Calculated properties

TASK run on AsN2F5 (space group Immm) finished: calculated lowest direct band-gap energy E_dir = 5.911 eV